Simulation summary

Calculations on Ni2AgSn in Fm-3m (+2.4% biaxial strain in the (110) plane) with DFT (PBEsol) yield a density of states within about 0.2 eV of the Fermi energy of 0.568 states/eV per atom, a ⟨vF⟩ of 6.119 10⁵ m/s, a total energy per atom referenced to zero strain of 11.21 meV/atom and a mean in-plane stress σ∥ (positive = tensile) of 5.098 GPa. With DFT (PBEsol), we obtain for In2GaN3 in I-4m2 a Hill-averaged shear modulus GH of 64.32 GPa, a polycrystalline Young's modulus (Hill) of 168.6 GPa, a C11 of 255.4 GPa, a C12 of 63.56 GPa, a C13 of 124.2 GPa and a C33 of 201.5 GPa. With PET-OMat-S (machine-learned potential), we obtain for LaRhGa3 in I4mm a C44 of 28.04 GPa, a polycrystalline Poisson's ratio ν (Hill average) of 0.364, a speed of sound (longitudinal, polycrystalline) of 3.834 km/s, a transverse acoustic velocity vT in polycrystalline form of 1.775 km/s and a Debye temperature from elastic constants of 218.5 K. With PW91, we obtain for SnSi3 in R3m (under uniaxial strain of +1% in the [11-20] direction) (remark: doubtful: the gap is so narrow that the bands may be crossed or inverted) a theoretical direct band gap of 0.266 eV. Calculations on TiSn2Te6 in P-3m1 with optB88-vdW yield a theoretical band gap Eg of 0.00 eV. Calculations on a sheet of BiSbS3 with HSE06@PBE yield a VBM depth below vacuum of 6.30 eV. Calculations on CuAlC2O6 in R-3 (+0.75% isotropic strain within the (0001) plane) with WC yield a volume per atom of 9.0 Å^3/atom. With TPSS, we obtain for TaNbRu2 in P4/mmm a density of states within about 0.2 eV of the Fermi energy of 0.861 states/eV per atom and a ⟨vF⟩ of 4.024 10⁵ m/s.